{"formula": "Aurivillius-phase SrBi2Ta2O9", "sg": "Cmc21", "case": "Be on Bi's site", "xc": "DD-RSH-CAM", "minimum Be–O interatomic distance in charge state +3 [Å]": 1.52, "Be off-site displacement, q = +3 [Å]": 1.24, "minimum Be–O interatomic distance in charge state +2 [Å]": 1.53, "Be off-site displacement, q = +2 [Å]": 1.46, "minimum Be–O interatomic distance in charge state -1 [Å]": 1.54, "Be off-site displacement, q = -1 [Å]": 1.19}